DFT results

PdPtSi2 [#31], 2/2 SL by MACE-MPA-0 (machine-learned potential) => bulk elastic modulus 166 GPa
InGaPAs [Pmm2], 3 + 3 superlattice by r²SCAN => bulk elastic modulus 70 GPa
HfTiZr2N4 [#8], 1/1 SL by PET-OMat-S (machine-learned potential) => bulk elastic modulus 239 GPa
WMoSe2S2 [#187], 2/2 SL by PET-OMAD-S+D3(BJ) (machine-learned potential) => bulk elastic modulus 79 GPa